[binary-encounter-Bethe (BEB) theory on G0W0 levels//ωB97X-D3(BJ)] gaseous CoH(CO)2, name: dicarbonylhydridocobalt (remark: not checked against measurements): total cross section for ionization by electron impact at 70 eV = 9.91 Å², total cross section for ionization by electron impact at 100 eV = 10.3 Å², total cross section for ionization by electron impact at 200 eV = 9.17 Å², total cross section for ionization by electron impact at 500 eV = 6.03 Å², total cross section for ionization by electron impact at 1000 eV = 3.85 Å²
[binary-encounter-Bethe (BEB) theory on G0W0 levels//ωB97X-D3(BJ)] gaseous Mg(OH)(OEt), name: ethoxo(hydroxo)magnesium (remark: not checked against measurements): total cross section for ionization by electron impact at 70 eV = 12.6 Å², total cross section for ionization by electron impact at 100 eV = 12.4 Å², total cross section for ionization by electron impact at 200 eV = 10.0 Å², total cross section for ionization by electron impact at 500 eV = 5.94 Å², total cross section for ionization by electron impact at 1000 eV = 3.62 Å²
[binary-encounter-Bethe (BEB) theory on G0W0 levels//ωB97X-D3(BJ)] gaseous WH2F, name: fluorodihydridotungsten (remark: not checked against measurements): total cross section for ionization by electron impact at 70 eV = 7.85 Å², total cross section for ionization by electron impact at 100 eV = 7.67 Å², total cross section for ionization by electron impact at 200 eV = 6.21 Å², total cross section for ionization by electron impact at 500 eV = 3.74 Å², total cross section for ionization by electron impact at 1000 eV = 2.30 Å²
[binary-encounter-Bethe (BEB) theory on Hartree-Fock orbitals with an ωB97M-V threshold] gaseous BMe2(OPh), name: dimethyl(phenoxy)borane (remark: not checked against measurements): total cross section for ionization by electron impact at 70 eV = 20.7 Å², total cross section for ionization by electron impact at 100 eV = 20.4 Å², total cross section for ionization by electron impact at 200 eV = 16.3 Å², total cross section for ionization by electron impact at 500 eV = 9.65 Å², total cross section for ionization by electron impact at 1000 eV = 5.87 Å²
[binary-encounter-Bethe (BEB) theory on G0W0 levels//ωB97X-D3(BJ)] gaseous ScCl2(SMe), name: dichloro(methanethiolato)scandium (remark: not checked against measurements): total cross section for ionization by electron impact at 70 eV = 17.6 Å², total cross section for ionization by electron impact at 100 eV = 16.7 Å², total cross section for ionization by electron impact at 200 eV = 12.8 Å², total cross section for ionization by electron impact at 500 eV = 7.34 Å², total cross section for ionization by electron impact at 1000 eV = 4.40 Å²
[binary-encounter-Bethe (BEB) theory on Hartree-Fock orbitals with an ωB97M-V threshold] gaseous Se(NH2)(OtBu), name: amido(tert-butoxo)selenium (remark: not checked against measurements): total cross section for ionization by electron impact at 70 eV = 18.0 Å², total cross section for ionization by electron impact at 100 eV = 17.6 Å², total cross section for ionization by electron impact at 200 eV = 14.1 Å², total cross section for ionization by electron impact at 500 eV = 8.28 Å², total cross section for ionization by electron impact at 1000 eV = 5.03 Å²
[binary-encounter-Bethe (BEB) theory on G0W0 levels//ωB97X-D3(BJ)] gaseous ZnCl(NMe2), name: chloro(dimethylamido)zinc (remark: not checked against measurements): total cross section for ionization by electron impact at 70 eV = 14.5 Å², total cross section for ionization by electron impact at 100 eV = 14.3 Å², total cross section for ionization by electron impact at 200 eV = 11.8 Å², total cross section for ionization by electron impact at 500 eV = 7.30 Å², total cross section for ionization by electron impact at 1000 eV = 4.57 Å²
[binary-encounter-Bethe (BEB) theory on G0W0 levels//ωB97X-D3(BJ)] gaseous Si(OH)(OMe)2, name: hydroxodimethoxosilicon (remark: not checked against measurements): total cross section for ionization by electron impact at 70 eV = 14.3 Å², total cross section for ionization by electron impact at 100 eV = 14.3 Å², total cross section for ionization by electron impact at 200 eV = 11.7 Å², total cross section for ionization by electron impact at 500 eV = 7.05 Å², total cross section for ionization by electron impact at 1000 eV = 4.32 Å²
[binary-encounter-Bethe (BEB) theory on G0W0 levels//ωB97X-D3(BJ)] gaseous HNiPr2, name: diisopropylamine (remark: not checked against measurements): total cross section for ionization by electron impact at 70 eV = 20.4 Å², total cross section for ionization by electron impact at 100 eV = 19.8 Å², total cross section for ionization by electron impact at 200 eV = 15.6 Å², total cross section for ionization by electron impact at 500 eV = 9.11 Å², total cross section for ionization by electron impact at 1000 eV = 5.50 Å²
[binary-encounter-Bethe (BEB) theory on G0W0 levels//ωB97X-D3(BJ)] gaseous SiF2(SH), name: difluoro(sulfanyl)silicon (remark: not checked against measurements): total cross section for ionization by electron impact at 70 eV = 8.62 Å², total cross section for ionization by electron impact at 100 eV = 8.57 Å², total cross section for ionization by electron impact at 200 eV = 7.07 Å², total cross section for ionization by electron impact at 500 eV = 4.31 Å², total cross section for ionization by electron impact at 1000 eV = 2.65 Å²
[binary-encounter-Bethe (BEB) theory on G0W0 levels//ωB97X-D3(BJ)] gaseous AsH(CF3), name: hydrido(trifluoromethyl)arsenic (remark: not checked against measurements): total cross section for ionization by electron impact at 70 eV = 8.62 Å², total cross section for ionization by electron impact at 100 eV = 8.82 Å², total cross section for ionization by electron impact at 200 eV = 7.58 Å², total cross section for ionization by electron impact at 500 eV = 4.78 Å², total cross section for ionization by electron impact at 1000 eV = 2.99 Å²
[binary-encounter-Bethe (BEB) theory on G0W0 levels//ωB97X-D3(BJ)] gaseous MoBr(CO)3, name: bromotricarbonylmolybdenum (remark: not checked against measurements): total cross section for ionization by electron impact at 70 eV = 18.5 Å², total cross section for ionization by electron impact at 100 eV = 18.2 Å², total cross section for ionization by electron impact at 200 eV = 14.8 Å², total cross section for ionization by electron impact at 500 eV = 8.88 Å², total cross section for ionization by electron impact at 1000 eV = 5.44 Å²
[binary-encounter-Bethe (BEB) theory on G0W0 levels//ωB97X-D3(BJ)] gaseous SeH(hmds), name: (bis(trimethylsilyl)amido)hydridoselenium (remark: not checked against measurements): total cross section for ionization by electron impact at 70 eV = 33.4 Å², total cross section for ionization by electron impact at 100 eV = 31.8 Å², total cross section for ionization by electron impact at 200 eV = 24.4 Å², total cross section for ionization by electron impact at 500 eV = 13.9 Å², total cross section for ionization by electron impact at 1000 eV = 8.34 Å²
[binary-encounter-Bethe (BEB) theory on G0W0 levels//ωB97X-D3(BJ)] gaseous Zn(acac)2, name: bis(acetylacetonato)zinc (remark: not checked against measurements): total cross section for ionization by electron impact at 70 eV = 32.6 Å², total cross section for ionization by electron impact at 100 eV = 32.8 Å², total cross section for ionization by electron impact at 200 eV = 27.7 Å², total cross section for ionization by electron impact at 500 eV = 17.3 Å², total cross section for ionization by electron impact at 1000 eV = 10.8 Å²
[binary-encounter-Bethe (BEB) theory on G0W0 levels//ωB97X-D3(BJ)] gaseous InMe2(StBu), name: (tert-butanethiolato)dimethylindium (remark: not checked against measurements): total cross section for ionization by electron impact at 70 eV = 27.4 Å², total cross section for ionization by electron impact at 100 eV = 26.3 Å², total cross section for ionization by electron impact at 200 eV = 20.6 Å², total cross section for ionization by electron impact at 500 eV = 12.0 Å², total cross section for ionization by electron impact at 1000 eV = 7.29 Å²
[binary-encounter-Bethe (BEB) theory on G0W0 levels//ωB97X-D3(BJ)] gaseous SiCl2(SMe2), name: dichloro(dimethyl sulfide)silicon (remark: not checked against measurements): total cross section for ionization by electron impact at 70 eV = 20.9 Å², total cross section for ionization by electron impact at 100 eV = 19.7 Å², total cross section for ionization by electron impact at 200 eV = 14.9 Å², total cross section for ionization by electron impact at 500 eV = 8.44 Å², total cross section for ionization by electron impact at 1000 eV = 5.03 Å²